Within r²SCAN, an In atom (with a share of the trapped electrons; neighbours O at 2.15, 2.17, 2.19 and 2.30 Å; nearest metal In at 2.91 Å; 2.95 Å from the defect) at interstitial H (charge -1; as a hydroxyl; nearest metals Zn at 2.5 Å, Ga at 2.5 Å, In at 2.8 Å, Zn at 2.8 Å and In at 3.0 Å) in amorphous In-Ga-Zn-O (In:Ga:Zn = 2:2:1) (remark: such values missed their lab check, which had only other elements; a learned potential made the glass; metals trap two of the electrons, and in HSE06 such forms are almost never as stable as charge +1) is found to have a nuclear quadrupole interaction constant C_Q(¹¹⁵In) of 122 MHz and an EFG tensor asymmetry of 0.31. An In atom (bonded to 5 O; to 6 O without the defect; 3.69 Å from the defect) at interstitial H (charge -1; as H on metal; nearest metals Zn at 1.7 Å, Ga at 1.8 Å, Zn at 2.2 Å, Ga at 2.9 Å and Ga at 3.1 Å) in amorphous InGaZnO4 of low density (5.53 g/cm³) was studied in LAK on r²SCAN geometries (remark: such values missed their lab check, which had only other elements; a learned potential made the glass; usually not the lowest form at this charge), where its nuclear quadrupole interaction constant C_Q(¹¹⁵In) equals -165 MHz. An In atom (bonded to 5 O and 1 H; to 5 O without the defect; 2.02 Å from the defect) at interstitial H (charge -1; as H on metal; nearest metals In at 1.8 Å, In at 2.0 Å, In at 2.4 Å, In at 3.2 Å and In at 3.6 Å) in amorphous In-Ga-Zn-O (In:Ga:Zn = 4:1:1) was studied in HSE06 on r²SCAN geometries (remark: such values missed their lab check, which had only other elements; a learned potential made the glass; the structure isn't a minimum in HSE06; usually not the lowest form at this charge; includes a lasting rearrangement of the glass), where its nuclear quadrupole interaction constant C_Q(¹¹⁵In) equals 300 MHz. Within LAK on r²SCAN geometries, an In atom (with a share of the trapped electrons; neighbours O at 2.10, 2.11, 2.21 and 2.32 Å; nearest metal In at 2.96 Å; 1.51 Å from the defect) at an O vacancy (charge 0; the missing O was bonded to 3 In; nearest metals In at 1.5 Å, In at 2.0 Å, In at 2.3 Å, In at 3.4 Å and In at 3.6 Å) in non-crystalline In2O3 (remark: such values missed their lab check, which had only other elements; a learned potential made the glass; it may ionize in a larger cell) is found to have a nuclear quadrupole interaction constant C_Q(¹¹⁵In) of 149 MHz and an EFG tensor asymmetry of 0.38. An In atom (bonded to 6 O at 2.11 to 2.32 Å) in amorphous In-Ga-Zn-O (In:Ga:Zn = 5:1:3) (sample 3, generated by quenching, no defect introduced) was studied in r²SCAN (remark: such values missed their lab check, which had only other elements; a learned potential made the glass), where its nuclear quadrupole interaction constant C_Q(¹¹⁵In) equals -168 MHz and its EFG tensor asymmetry equals 0.09. An In atom (bonded to 4 O; 3.37 Å from the defect) at interstitial H (charge -1; as H on metal; nearest metals In at 1.8 Å, Ga at 2.3 Å, Ga at 2.9 Å, In at 3.0 Å and Ga at 3.2 Å) in amorphous In-Ga oxide (In:Ga = 1:1) was studied in HSE06 on r²SCAN geometries (remark: such values missed their lab check, which had only other elements; a learned potential made the glass; usually not the lowest form at this charge), where its nuclear quadrupole interaction constant C_Q(¹¹⁵In) equals -356 MHz.